Computed values

compound	case	functional	intra-adsorbate Ni–C bond length [Å]	maximum C-C bond length within the adsorbate [Å]	intra-adsorbate Ni–N bond length [Å]
Ni(CH3NC(CH3)NCH2)(Me-amd) adsorbed on Al/Ni-terminated NiAl(110)	Me-amd: N,N'-dimethylacetamidinate	rev-vdW-DF2	2.02	1.51	1.94